BEEF-vdW predicts that a neutral Mg antisite on the Cd site (site 1 of 3) in Cd₆MgS₈Zn [P4̄2m, #111] (32 atoms per supercell, pure elements as reference) has a formation energy E_f of -1.65 eV.